Computed values

r²SCAN+rVV10 gives W2Te3Se [Pm] a bulk modulus K of 41 GPa.
r2SCAN meta-GGA predicts that rhombohedral CaMg₃O₄ [R-3m] has a bulk modulus K of 149 GPa.
r2SCAN meta-GGA predicts that triclinic La₅Sc₃Ti₃O₁₈ [P-1] has a bulk modulus K of 172 GPa.
r²SCAN+rVV10 gives trigonal PbThI₆ [P-31c] a bulk modulus K of 10 GPa.
r2SCAN meta-GGA predicts that orthorhombic ZrTi₂GeSi₅ [Cmcm] has a bulk modulus K of 131 GPa.
r2SCAN meta-GGA gives orthorhombic Pt₃Ge [Cmcm] a bulk modulus K of 210 GPa.
r2SCAN meta-GGA gives tetragonal Nb₃Bi [P4/nmm] a bulk modulus K of 62 GPa.
r²SCAN+rVV10 gives tetragonal CuBe₂GaTe₄ [I-4] a bulk modulus K of 60 GPa.
r2SCAN meta-GGA predicts that monoclinic EuAg₃MgIr₃(SO₄)₈ [C2/m] has a bulk modulus K of 62 GPa.
r²SCAN+rVV10 gives tetragonal Sr₂ZnIrO₆ [I4/m] a bulk modulus K of 155 GPa.
r²SCAN+rVV10 predicts that CsThCuPo3 [Cmcm] has a bulk modulus K of 23 GPa.
r2SCAN meta-GGA predicts that monoclinic LaLuO₃ [Cm] has a bulk modulus K of 146 GPa.
r2SCAN meta-GGA predicts that trigonal Zr₁₄N₁₅ [P-3m1] has a bulk modulus K of 244 GPa.
DFT-LDA gives orthorhombic LaNiSi₂ [Cmcm] a bulk modulus K of 127 GPa.
r2SCAN meta-GGA gives Tl2Ti2O5 [Pbam] a bulk modulus K of 73 GPa.
r2SCAN meta-GGA gives half-Heusler HfNiPb a bulk modulus K of 128 GPa.
r²SCAN+rVV10 gives monoclinic Mg₈Hg₆AlRuTe₁₆ [Cm] a bulk modulus K of 41 GPa.
r²SCAN+rVV10 gives monoclinic CsSeS [P2₁/c] a bulk modulus K of 17 GPa.
r2SCAN meta-GGA predicts that orthorhombic Ti₃TaO₂ [Cmcm] has a bulk modulus K of 193 GPa.
r2SCAN meta-GGA predicts that Ni6OsZn [Fm-3m] has a bulk modulus K of 216 GPa.
r²SCAN+rVV10 predicts that orthorhombic BeZnAsI [Pna2₁] has a bulk modulus K of 34 GPa.
r2SCAN meta-GGA gives orthorhombic Pd₃Tl [Pmm2] a bulk modulus K of 144 GPa.
r2SCAN meta-GGA predicts that tetragonal Rb₂BaAu₄ [I-42d] has a bulk modulus K of 17 GPa.
r2SCAN meta-GGA gives YBi2Mn3O11 [Pn-3] a bulk modulus K of 171 GPa.